First-principles data

Within LAK, a 2D sheet of BiSb$_{3}$Se$_{3}$Te$_{3}$ (space group No. 6) (2 layers) (remark: doubtful) is found to have an ionization energy of 4.57 eV.
Within HSE06@PBE, the (100) surface of beta-InGaO$_{3}$ (6.4 Å film) is found to have an ionization energy of 8.04 eV.
The (001) surface of β-TaNO (space group No. 14) (5.1 Å film) was studied in rSCAN, where its ionization energy equals 7.21 eV.
Within r2SCAN, the (010) surface of AlNbO$_{4}$ (space group No. 30) (4.6 Å film) is found to have an ionization energy of 9.13 eV.
The (11-20) surface of AlH3 (space group R-3c) (11.0 Å film) was studied in PBEsol, where its ionization energy equals 6.48 eV.
The (11-20) surface of SnSiGe$_{2}$ (space group No. 160) (8.4 Å film, hydrogen-capped) was studied in LAK, where its ionization energy equals 4.76 eV.
The (110) surface of double perovskite Ba$_{2}$ZnMoO$_{6}$ (11.6 Å film) was studied in PBEsol0, where its ionization energy equals 6.83 eV.
The (11-20) surface of LiVOS (space group No. 160) (8.9 Å film) was studied in PBEsol (remark: doubtful: the cells may differ in a second way, such as a distortion that only some of them made, so their differences needn't come from the stated change), where its ionization energy equals 4.12 eV.
The (100) surface of Al$_{5}$PAs$_{4}$ (space group No. 82) (8.9 Å film) was studied in HSE06@PBE, where its ionization energy equals 4.94 eV.
Within LDA, a 2D sheet of SnGeS$_{2}$ (space group No. 26) (3 layers) (remark: doubtful) is found to have an ionization energy of 3.85 eV.
Within r2SCAN, the (0001) surface of β-Si$_{3}$N$_{4}$ (5.8 Å film) is found to have an ionization energy of 6.42 eV.
Within PBE, the (110) surface of SiGeO4 (space group C2221) (10.0 Å film) (remark: doubtful: the cells may differ in a second way, such as a distortion that only some of them made, so their differences needn't come from the stated change) is found to have an ionization energy of 8.05 eV.